Computed values

Compound  Case  Theory  κ_Eck at 100 °C for the highest-lying TS  κ_Eck at 200 °C for the highest-lying TS  κ_Eck at 300 °C for the highest-lying TS  κ_Eck at 400 °C for the highest-lying TS
gas-phase insertion reaction of SiHCl with AlF3 giving Al(SiHClF)F2  -  ωB97M-V//ωB97X-D3(BJ)  1  1  1  1
gas-phase abstraction Ru(dmbd)(CO)3 + Br → Ru(CH3C(CH2)C(CH2)CH2)(CO)3 + HBr  dmbd: 2,3-dimethylbutadiene  ωB97M-V//ωB97X-D3(BJ)  1  1  1  1
gas-phase protolysis Ir(acac)3 + HI → Ir(acac)2I + Hacac  Hacac: acetylacetone (enol), acac: acetylacetonate  ωB97M-V//ωB97X-D3(BJ)  1  1  1  1
gas-phase CH3OH activation by Mo(C6H6)(CO)2 through oxidative addition to yield MoH(C6H6)(CH3O)(CO)2  -  ωB97M-V//ωB97X-D3(BJ)  2.1  1.6  1.4  1.2
gas-phase ligand-exchange reaction Sn(CH3)4 + Si2H6 → SnH(CH3)3 + CH3SiH2SiH3  -  ωB97M-V//ωB97X-D3(BJ)  1.1  1.1  1  1
the gas-phase silylation Ir(acac)(CO)2 + Si2Cl6 → Ir(SiCl3)(CO)2 + SiCl3OC(CH3)(CHC(CH3)(O))  acac: acetylacetonate  ωB97M-V//ωB97X-D3(BJ)  1  1  1  1
gas-phase reaction MoO2(acac)2 + SiH3NHSiH3 → MoO(N(SiH3)2)(acac)2(OH)  second reactant: a molecular model of an imide bridge; surface modeled: silicon nitride; acac: acetylacetonate  ωB97M-V//ωB97X-D3(BJ)  5.3  2.5  1.8  1.5
reaction SiBr4(g) + Si2Cl6(g) → SiBr3SiCl3(g) + SiBrCl3(g)  -  ωB97M-V//ωB97X-D3(BJ)  1  1  1  1